Simulation summary

common salt in Fm$\bar{3}$m, No. 225, in tension along [111], other stresses relaxed by r²SCAN (remark: past the first instability in r2SCAN) → bond distance r_Na–Cl (bond with the largest elongation, ε$_{tensile}$ = 22.5%) 2.965 Å, bond distance r_Na–Cl (bond with the largest elongation, ε$_{tensile}$ = 25%) 2.991 Å, bond distance r_Na–Cl (bond with the largest elongation, ε$_{tensile}$ = 27.5%) 3.019 Å, bond distance r_Na–Cl (bond with the largest elongation, ε$_{tensile}$ = 30%) 3.049 Å, bond distance r_Na–Cl (bond with the largest elongation, ε$_{tensile}$ = 32.5%) 3.080 Å, bond distance r_Na–Cl (bond with the largest elongation, ε$_{tensile}$ = 35%) 3.112 Å